AsAuC<sub>2</sub>Hf<sub>4</sub> in P-6m2, No. 187 was studied in DFT-r2SCAN, where its cell volume per atom equals 16.1 A^3/atom.

Ni2Te2BrCl in Pmm2 was studied in r²SCAN+rVV10, where its cell volume per atom equals 22.5 A^3/atom.